Calculations on a surface O atom (bonded to 2 H and Zn; donating an H bond to F, donating an H bond to O; 0.6 Å above the adsorbate-free surface's top heavy atom) beside reacted HF (split into F (on Zn) and H (on O)) on hydroxylated (0001) slab of wurtzite ZnO (bridging OH: 5.6 nm⁻²) (coverage 0.92 per nm²) with r²SCAN+rVV10 (remark: the slab has an unscreened polarization field; other products may be lower) yield a shortest O–H bond length of 0.99 Å, a longest O–H bond length of 1.00 Å, a bond length d(O-Zn) of 2.04 Å, a H···O hydrogen-bond length (as donor) of 1.73 Å and a H···F hydrogen-bond length (as donor) of 1.57 Å.